Computed values

formula & space group & case & functional & remark & result \\
\hline
amorphous InGaZnO4 with 6.9 OH per nm² & - & band of the bend of OH bonded to two Zn (the lower in wavenumber of 2 such; one mode per cell) at the reacting site before the step O-H* + O-SiH2(NHtBu)* → (O)2SiH2* + tBuNH2 (earlier: SiH2(NHtBu)2 binds at O-H and loses NHtBu as tBuNH2), 1.2 nm² cell & DFT (PBEsol) & such values missed their lab check in r2SCAN+rVV10; one small patch, and a learned potential made the glass; less sure, as it couples to atoms that were held & harmonic wavenumber 747 cm-1 \\
pristine Co(0001) & - & band of the Mo-O stretch of O bonded to two Co and Mo (one mode per cell) at the reacting site after the step MoO2Cl2 → MoOCl2* + O*, 0.8 nm² surface cell & rev-vdW-DF2 & such values missed their lab check in r2SCAN+rVV10; the product may have lower forms & harmonic wavenumber 689 cm-1 \\
pristine Ir(111) & - & band of the antisymmetric Si-C stretch of CH3 bonded to Si (mixed with the rock of CH3 bonded to Si; one mode per cell) at the reacting site after the step SiMe3* → SiMe2* + Me* (earlier: SiMe3(NMe2) dissociates at its bond to NMe2), 1.0 nm² surface cell & r2SCAN+rVV10 & such values missed their lab check in r2SCAN+rVV10; the product may have lower forms & harmonic wavenumber 660 cm-1; harmonic wavenumber with D in place of H 522 cm-1 \\
α-cristobalite SiO2(101) surface with 4.9 single silanol groups per nm² & - & band of the bend of OH bonded to Si (the higher in wavenumber of 2 such; one mode per cell) at the reacting site before the step O-Hf(C5H5)2Cl* + H2O → O-Hf(C5H5)2(OH)* + HCl (earlier: HfCp2Cl2 binds at O-H and loses Cl as HCl), 1.6 nm² surface cell & DFT (PBEsol) & such values missed their lab check in r2SCAN+rVV10 & harmonic wavenumber 1008 cm-1 \\
β-Si3N4(0001) with NH2 and NH coverages of 6.0 and 6.0 nm⁻² & - & band of the rock of NH2 bonded to Si (mixed with the wag of NH2 bonded to Hf and Si; the highest in wavenumber of 3 such; one mode per cell) at the reacting site after the step N-HfCl(NH2)2* + NH3 → N-Hf(NH2)3* + HCl (earlier: HfCl4 binds at N-H and loses Cl as HCl, then NH3 replaces the grafted group's Cl with NH2, releasing HCl (twice)), 1.5 nm² surface cell & r2SCAN+rVV10 & such values missed their lab check in r2SCAN+rVV10; the product may have lower forms & harmonic wavenumber 974 cm-1 \\
hydroxylated alpha-Al2O3 (0001) carrying 15.3 × 10¹⁴ bridging OH/cm² & - & band of the O-H stretch of weakly hydrogen-bonded OH bonded to two Al (the lower in wavenumber of 2 such; one mode per cell) at the reacting site before the step O-SiMe3* + AlMe3 → O-AlMe2* + SiMe4 (earlier: SiMe3(NMe2) binds at O-H and loses NMe2 as HNMe2), 1.4 nm² surface cell & rev-vdW-DF2 & such values missed their lab check in r2SCAN+rVV10 & harmonic wavenumber 3719 cm-1 \\
pristine Ru(0001) & - & band of the skeletal bend at C bonded to O and Ru (mixed with the skeletal bend at Ru bonded to C and 9 Ru; 2 modes per cell) at the reacting site before the step W(CO)5* → W(CO)4* + CO* (earlier: W(CO)6 dissociates at its bond to CO), 1.0 nm² surface cell & rev-vdW-DF2 & such values missed their lab check in r2SCAN+rVV10 & harmonic wavenumber (intensity-weighted mean) 410 cm-1 \\
alpha-SnO & - & F–H complex (F_O–H_i), charge +2, C1 symmetry, local vibrational mode: the 3rd highest of 3, a bend or wag of H across its bond to O & RPBE at r2SCAN's lattice & - & harmonic wavenumber (72-site cell, one k-point) 769 cm-1 \\
anatase TiO2 & I41/amd & Mg on Ti's site next to interstitial H, charge -1, C1 but nearly Cs symmetry, local vibrational mode: the highest of 2, mainly a stretch of O-H & PBEsol at r2SCAN's lattice & - & harmonic wavenumber 3462 cm-1 \\
otherwise H-covered Si(001)-2×1 & - & band of the Si-Si stretch of SiH3 bonded to Si (mixed with the motion of the slab's own bonds; one mode per cell) at the reacting site after the step SiH3CH3(g) → SiH3* + CH3* (at the two atoms of one dimer (bare Si and bare Si)), 2.4 nm² cell & DFT (PBEsol) & the product may have lower forms & harmonic wavenumber 457 cm-1 \\
2H-WS2 & P63/mmc & N on S's site next to interstitial H, 2H polytype, at the measured lattice, charge 0, C3v symmetry, local vibrational mode: the highest of 4, mainly a stretch of N-H & RPBE & - & harmonic wavenumber 3431 cm-1 \\
zincblende InP & - & vacancy–H complex (Va_P–H_i), charge 0, C2v symmetry, local vibrational mode: the 3rd highest of 3, a bend or wag of H across its bonds to In and In & r2SCAN meta-GGA & the cell may be too small; may depend on the cell's size and k-points & harmonic wavenumber 598 cm-1; harmonic wavenumber (D in place of the defect's H) 430 cm-1 \\
clean (-111) facet of m-HfO2 & - & band of the Hf-F stretch of F bonded to Hf and Mo (mixed with the Hf-F stretch of F bonded to two Hf; the 3rd highest in wavenumber of 3 such; one mode per cell) at the reacting site after the step MoF6 → MoF5* + F*, 1.3 nm² surface cell & rev-vdW-DF2 & such values missed their lab check in r2SCAN+rVV10; other bonds also changed, which the equation doesn't show; the product may have lower forms; less sure, as it couples to atoms that were held & harmonic wavenumber 410 cm-1 \\
B1 MgO & - & N–Ti complex (N_O–Ti_Mg), charge 0, C4v symmetry, local vibrational mode: the only one, mainly a stretch of Ti-N & HSE06 at r2SCAN's lattice & its lab check passed, but had no case like this & harmonic wavenumber 782 cm-1 \\
cubic Y2O3 & - & F–H complex (F_O–H_i), charge 0, C1 symmetry, local vibrational mode: the highest of 3 & PBEsol at r2SCAN's lattice & - & harmonic wavenumber (80-site cell, one k-point) 1189 cm-1 \\
HfSiO4 & I41/amd & P–Si complex (P_Si–Si_Hf), charge +1, Cs symmetry, local vibrational mode: the highest of 2 & HSE06 at r2SCAN's lattice & its lab check passed, but had no case like this; the structure may be metastable in r2SCAN; may lie within the host's longitudinal optical band & harmonic wavenumber 1179 cm-1 \\